Calculated properties

When a neutral vacant sulfur site (site 2 of 3) in Mo2S3Se (space group P3m1) (24-atom supercell, elemental reference states) is calculated with DFT-LDA (remark: doubtful: it includes the strain energy of another functional's geometry), the energy of formation is 3.47 eV.